Q: What does optB86b-vdW give for monoclinic bismuth(III) oxide (space group Cm)?
A: The heat of formation is -1.20 eV per atom.
When Bi2O3 (P21/c) is measured, the formation enthalpy is -577 kJ/mol (298 K).